V5Mn4C3 (I4/mmm) (double counting: fixed, bands: pbesol, kelvin: 600) was studied in PBEsol+DMFT at 600 K with a fixed double counting, where its magnetic ions' share of the states at the poorer edge of the gap by DMFT, taken as 0 if there is no gap or a wide band sets it equals 0.00 %.
Within r2SCAN, Ga2AlB3 (P-1) (no spin) is found to have a volume of 12 Å³/atom.
Within r2SCAN+rVV10, Gd2RuO5 (C2/m) (remark: the magnetic order is undecided) is found to have a net moment of 0.0 μB/atom.
KBiRe2O6(210) (Pmn21) was studied in r2SCAN+rVV10, where its surface energy equals 1.1 J/m2.
Within r2SCAN+U, Cu8GeSi3O16 (C222) is found to have an energy of formation of -1.6 eV/atom.
Within r2SCAN+DMFT at 600 K with a fixed double counting, paramagnetic, TaCo3Ru4 (P-6m2) (double counting: fixed, bands: r2scan, kelvin: 600) is found to have a paramagnet's gap by DMFT of 0.0 eV, a mass enhancement by DMFT of 1.40, an electronic heat capacity coefficient γ by DMFT, per formula unit of 25.5 mJ/(mol K²), a paramagnet's largest lasting local moment along one axis by DMFT of 0.30 μB and a largest instantaneous local moment along one axis by DMFT of 1.55 μB.
Mn2TlAs2(001) (I4/mmm) was studied in r2SCAN, where its surface energy equals 0.2 J/m2.
Within r2SCAN+U, Sc2V3O6 (Pnma) is found to have a largest atomic moment of 2.15 μB, a magnetisation of 0.00 T and a lead of parallel spins over the best other order of -195 meV per magnetic atom.
Hf2Ti2VMn6Si (P-3m1) was studied in r2SCAN, where its net moment equals 0.7 μB/atom.
Within r2SCAN+rVV10, CsTaSeS2 (Cmc21) is found to have a volume of 28 Å³/atom.
Within r2SCAN, CoBO3 (R-3c) is found to have an energy of formation of -1.9 eV/atom.
The (10-10) surface of WMoRe4C4 (P-6m2) was studied in r2SCAN, where its surface energy equals 3.7 J/m2.
Within r2SCAN+rVV10, BaLaNbO5 (P21/c) is found to have a density of 6.59 g/cm³, an energy above competing phases of 37 meV/atom and a cohesive energy of 6.83 eV/atom.
Within r2SCAN, TaPd2Ge3 (Pmn21) is found to have a volume of 17 Å³/atom.
Mn2SiO4(110) (I-42d) was studied in r2SCAN, where its surface energy equals 1.0 J/m2.
Mg2(CH2O2N)(BO3) (Ama2) was studied in r2SCAN+rVV10, where its lowest optical vibration at Γ equals 30 cm⁻¹ and its highest vibration at Γ, with the longitudinal shift equals 3680 cm⁻¹.
LiBaLaIrO6(221) (F-43m) was studied in r2SCAN (remark: perhaps lowered by a distortion), where its surface energy equals 0.8 J/m2.
Within r2SCAN, Zr3MoN6 (Cmcm) is found to have a density of 5.57 g/cm³, an energy above competing phases of 371 meV/atom, a cohesive energy of 6.17 eV/atom and a states at Fermi level of 0.11 per eV per atom.
Within r2SCAN+U, CuMnO3 (Imm2) is found to have a largest atomic moment of 2.56 μB, a magnetisation of 0.50 T and a lead of parallel spins over the best other order of -60.7 meV per magnetic atom.
Cd2BeTe3 (Cmc21) was studied in HSE06, where its net moment equals 0.0 μB/atom.
chalcopyrite LiInSe2 was studied in HSE06, where its computed band gap equals 2.6 eV. Experiment gives LiInSe2 (Pna21) a band gap of 2.86 eV.
CrNi2Ga2 (P2/m) was studied in r2SCAN, where its largest atomic moment equals 2.66 μB, its magnetisation equals 0.01 T and its size of the spin polarisation at Fermi level equals 0.00 %.
Ti12Mn12C5 (F-43m) was studied in r2SCAN, where its shear modulus equals 98 GPa and its Young's modulus equals 219 GPa.
PaSn (Immm) was studied in r2SCAN+rVV10, where its shear modulus equals 33 GPa and its Young's modulus equals 85 GPa.